Compound  Space group  Case  Theory  Remark  Result
wurtzite GaN  P63mc  F on N's site next to Mg on Ga's site, charge -1, atom: N with 3 Ga at 1.88 to 1.92 Å and 1 Mg at 2.02 Å, 2.0 Å from the defect  r²SCAN  -  Bader charge of N (ground state) -1.71 e; change in the Bader charge of N (from the perfect crystal) -0.10 e
amorphous Ga-Zn oxide (Ga:Zn = 5:1)  -  O atom (bonded to 3 Ga; 3.76 Å from the defect) at interstitial H (charge +1; as a hydroxyl; nearest metals Ga at 2.4 Å, Ga at 2.4 Å, Ga at 2.8 Å, Zn at 2.9 Å and Ga at 3.0 Å)  r²SCAN  such values missed their lab check; a learned potential made the glass  quadrupole coupling C_Q of ¹⁷O 5.32 MHz; field-gradient asymmetry η 0.30
Mo₃Al  Pm-3n, No. 223  Co diffusion via vacancies, replacing molybdenum, with a molybdenum-site vacancy as its partner  optB86b-vdW on r2SCAN geometries  the same calculation in r2SCAN missed its lab check; an upper bound  activation energy of diffusion at a fixed vacancy concentration 2.42 eV
pseudomorphic Al0.25Ga0.75As on GaAs(001)  -  Ga atom (bonded to 1 H at 1.89 Å and 3 As at 2.40 to 2.41 Å; bonded to the added H; 6.7 Å into the Al0.25Ga0.75As from the interface) at interstitial H (charge +1; 5.6 Å into the Al0.25Ga0.75As from the interface) in a stack  HSE06  one small model of the interface; the alloy is an ordered stand-in  intrinsic-atomic-orbital (IAO) charge of Ga (ground state) 0.21 e
amorphous In-Ga-Zn oxide (In:Ga:Zn = 1:1:2)  -  O atom (neighbours Ga at 1.89 Å (which has 4 O), Zn at 2.01 Å (4 O), Zn at 2.02 Å (4 O), Zn at 2.20 Å (4 O); 2.74 Å from the defect) at an O vacancy holding two H (charge 0; as two H on metals; the missing O was bonded to 1 In, 1 Ga and 2 Zn; nearest metals In at 2.1 Å, Zn at 2.1 Å, Zn at 2.1 Å, Ga at 2.5 Å and Zn at 3.4 Å)  LAK ΔSCF on r2SCAN geometries  not checked against measurements; a learned potential made the glass  core-level O 1s binding-energy shift (relative to its element's mean in the defect-free film) 0.16 eV
reaction Mo((CH3)3CN)2(N(CH3)2)2* + O* → Mo((CH3)3CN)2(CH3NCH2)(N(CH3)2)* + OH* on Mo(321) precovered with 7.8 O per nm²  -  1.67 nm² surface supercell  harmonic transition-state theory on r2SCAN+rVV10//rev-vdW-DF2  the same calculation in rev-vdW-DF2 missed its lab check on clean surfaces' barriers; the layer rearranges into a higher form than its reference, and a lower one may exist; it may split as it lands; may be too fast, as any rise to the separated fragments isn't counted  log10 of the forward rate constant in s⁻¹ (200 °C, per site at unit coverages) -6.9; log10 of the forward rate constant in s⁻¹ (300 °C, per site at unit coverages) -3.4; log10 of the forward rate constant in s⁻¹ (400 °C, per site at unit coverages) -0.9
clean cobalt (0001) surface  -  ordered monolayer of the alkyne C8H6 (R-C≡CH → RCC* + ½ H2, R = phenyl), Γ = 3.81 molecules nm⁻², 2/cell  optB88-vdW on rev-vdW-DF2 geometries  this kind of calculation missed its lab check; such changes were mostly too negative; noisy by about 0.05 eV  change in work function on coating -1.13 eV
sapphire (Al₂O₃)  -  Mg on the Al site next to N on the O site, charge -1, spin 1/2, about C1 symmetry, nucleus: Mg with 5 O at 1.93 to 2.12 Å and 1 N at 2.18 Å, part of the defect, 2.18 Å from the atom with the most spin  HSE06  the isotropic part lacks core polarization  principal ²⁵Mg hyperfine value (smallest in size) -2.22 MHz; principal ²⁵Mg hyperfine value (middle in size) -2.24 MHz; principal ²⁵Mg hyperfine value (largest in size) -6.08 MHz
diamond cubic Si  Fd-3m  Se on Si's site next to Te on Si's site, net spin 0 μB at charge +2 and 1 μB at charge +1  HISS  such barriers missed their lab check, and real ones can be far lower  Marcus capture barrier (electron capture at charge +2) 0.88 eV
SiH2CH3 adsorbed on Si-terminated PtSi(011) (axes b < a < c) precovered with 3.8 CH2CHCH2 per nm²  -  1.58 nm² cell  rev-vdW-DF2  -  net Bader charge on the adsorbate 0.09 e; work function change on adsorption 0.09 eV; highest harmonic wavenumber of the adsorbate 3029 cm-1
the reaction CH3NCH* → CH2NCH* + H* on Si-terminated IrSi(011) (axes b < a < c) precovered with 7.6 Si per nm²  -  1.57 nm² cell  harmonic transition-state theory on r2SCAN+rVV10//rev-vdW-DF2  the same calculation in rev-vdW-DF2 missed its lab check on clean surfaces' barriers; the surface itself rearranges  log10 of the forward rate constant in s⁻¹ (200 °C) 1.1; log10 of the forward rate constant in s⁻¹ (300 °C) 3.0; log10 of the forward rate constant in s⁻¹ (400 °C) 4.4; log10 of the backward rate constant in s⁻¹ (300 °C, per site at unit coverages) 5.8
a free-standing (011) film of 8 cation layers cut from polar orthorhombic (Pca21) Hf0.5Zr0.5O2  -  polar axis c, Hf and Zr in alternate planes, at -1.5% biaxial strain, bare  one-shot HSE06 on r2SCAN+rVV10 orbitals and geometries  not checked against measurements  energy of the equally strained crystal that it was cut from relative to the bulk monoclinic (P21/c) phase without strain 83.9 meV per cation
RhCl adsorbed on Si-terminated MnP-type RhSi(011) (axes b < a < c) precovered with 7.6 Cl per nm²  -  1.58 nm² cell  r2SCAN+rVV10//rev-vdW-DF2  the same calculation in rev-vdW-DF2 missed its lab check on clean surfaces; the surface itself rearranges; the layer rearranges into a higher form than its reference, and a lower one may exist  formation energy (against Rh(s), HCl(g) and H2(g)) 0.20 eV
the reaction Si2H6* → 2 SiH3* on Si-terminated tetragonal WSi2(112) precovered with 8.0 Cl per nm²  -  1.24 nm² cell  harmonic transition-state theory on RPBE//rev-vdW-DF2  the layer has a lower arrangement that the search missed; the surface itself rearranges; may include a further rebuilding of the surface; no saddle, and the path may rise further  log10 of the reaction probability per collision from the gas (300 °C, if the layer doesn't block it) -27.8
the gas-phase dissociative ionization e⁻ + Se(OH)(OtBu) → Se(OH) + OtBu⁺ (rearranged) + 2 e⁻  -  -  CCSD(T)//ωB97X-D3(BJ)  not checked against measurements  thermochemical threshold energy at 0 K 8.53 eV
reaction of HF with GeF(OH)₂(GeH₃) in water to give GeH₄ and GeF₂(OH)₂  -  in pure water, 1 M undissociated molecules, continuum solvation only  PBE0-D3(BJ)/SMD//B3LYP-D4  checked against only a few measurements; the continuum hydrates HF too weakly  Gibbs energy of reaction at 25 °C -4.3 kJ/mol
Rh interstitial in a-Ta₂O₅  -  0 charge state, average over supercells  PBEsol on r2SCAN geometries  not checked against measurements; a learned potential made the glass  barrier to migrate 10 Å from its lowest site 1.23 eV
Ga_As point defect near the interface of a coherent In₀.₅Ga₀.₅As epilayer on InP(001)  -  d_int = 9.6 Å in In₀.₅Ga₀.₅As (interface #2), 1NN shell: 2 Ga, 2 In  HSE06  one site in one model; shallow levels aren't counted  stable charge with the Fermi level at the VBM of In0.5Ga0.5As 0.00 e; stable charge with the Fermi level at the CBM of In0.5Ga0.5As -1 e
amorphous phase of In-Ga-Zn-O with 3:1:1 cation stoichiometry  -  Ga atom (bonded to 4 O; 2.91 Å from the defect) at an O vacancy holding one H (charge -1; as H on metal; the missing O was bonded to 2 In and 1 Ga; nearest metals In at 2.0 Å, Ga at 2.2 Å, In at 2.3 Å, In at 3.4 Å and Ga at 3.6 Å)  r²SCAN  not checked against measurements; a learned potential made the glass; metals trap two of the electrons, and in HSE06 such forms are almost never as stable as charge +1; without the cell's charged background, about 0.2 eV higher per unit of positive charge; with the core hole its sign may differ  initial-state Ga 1s binding-energy shift (relative to its element's mean in the defect-free film) -0.07 eV; initial-state Ga 1s binding-energy shift (relative to the same atom without the defect) -0.04 eV
TiAl  P4/mmm, No. 123  L10, [001] uniaxial tension superposed on 2 GPa hydrostatic tension, other stresses relaxed, stress and strain zeroed at the hydrostatic state  r²SCAN  past the first instability in r2SCAN  transverse strain (along [100], at 5% tensile strain) -1.4 %; transverse strain (along [100], at 7.5% tensile strain) -2.1 %; transverse strain (along [100], at 10% tensile strain) -2.7 %; transverse strain (along [100], at 12.5% tensile strain) -3.2 %; transverse strain (along [100], at 15% tensile strain) -3.7 %; transverse strain (along [100], at 17.5% tensile strain) -4.0 %
alpha-cristobalite SiO₂ (101) surface carrying 4.9 × 10¹⁴ single silanols/cm²  -  band of the skeletal bend at CH bonded to two C and O (mixed with the skeletal bend at Hf bonded to five O; rock of CH3 bonded to C; the higher in wavenumber of 2 such; 4 modes per cell) at the reacting site after the step O-H* + Hf(OiPr)4 → O-Hf(OiPr)3* + iPrOH, 1.6 nm² supercell  rev-vdW-DF2  such values missed their lab check in r2SCAN+rVV10; the product may have lower forms  harmonic wavenumber (intensity-weighted mean) 451 cm-1
H interstitial near the SiO₂–Ge(001) interface  -  host a-SiO₂, depth from interface 2: 1.0 Å, bonded neighbors: 1 O at q = +1, 1 Ge at q = -1  r²SCAN  one site in one model; a metastable level in HSE06; its rebonding leaves an atom further out short of a bond; the H stays a proton, with its electrons on the stack's own atoms; its depth differs with its charge; the same calculation in HSE06 missed its lab check  transition level above valence band of Ge (0/-1) 0.08 eV
monoclinic ZrO2  P21/c  Nb on Zr's site next to interstitial F, charge -2, spin 1, about C1 symmetry, nucleus: Zr with 7 O at 2.03 to 2.30 Å, 3.39 Å from the atom with the most spin  DD-PBE0 on HSE06 geometries  hardly checked against measurements for such a metal; the isotropic part is numerically unsure by about 3 MHz; the isotropic part lacks core polarization  isotropic ⁹¹Zr hyperfine coupling a -3.22 MHz
dicobalt hexacarbonyl tert-butylacetylene adsorbed on hydroxylated hexagonal La2O3(0001), with 10.0 OH per nm²  -  coverage 0.83 × 10¹⁴ cm⁻², molecular state  r2SCAN+rVV10  one of several forms of this termination; the surface is metastable, as it has a lower form; a bond of the surface opens  largest change in Co-Co bond length on adsorption 0.057 Å